Task: estimate the HISS result for Ti4AgAl5 (P4/mmm, no. 123).
Answer: density of states within about 0.4 eV of the Fermi level 0.418 states/eV per atom

Task: estimate the optB88-vdW result for Hf2BTe (R-3m, no. 166).
Answer: density of states within about 0.4 eV of the Fermi level 0.393 states/eV per atom

Q: What does HSE12s give for Zr3Ta2Ti3Si8 (Pm, no. 6)?
A: The density of states within about 0.4 eV of the Fermi level is 0.395 states/eV per atom.

Q: What does DFT (PBEsol) give for Fe substituting for Co (site 1 of 3) in Co3Pt3Cu (R3m) (8.33% Fe)?
A: The density of states within about 0.4 eV of the Fermi level is 1.045 states/eV per atom, the spin polarisation near the Fermi level is -58.39 %, the net spin moment of the cell is 25.66 μB and the largest spin moment on one atom is 2.926 μB.

Task: estimate the DFT-LDA result for Pt substituting for Cu (site 2 of 5) in Cu5Al11 (P4mm) (20% Pt).
Answer: density of states within about 0.4 eV of the Fermi level 0.349 states/eV per atom

Task: estimate the r2SCAN meta-GGA result for Sc3Hf2ZrN6 (C2/m).
Answer: density of states within about 0.4 eV of the Fermi level 0.238 states/eV per atom

Q: What does r2SCAN meta-GGA give for Mg4Pd5Cu (P4/mmm)?
A: The density of states within about 0.4 eV of the Fermi level is 0.287 states/eV per atom.

Task: estimate the r2SCAN meta-GGA result for Y8CP3S4 (R-3m, no. 166).
Answer: density of states within about 0.4 eV of the Fermi level 0.263 states/eV per atom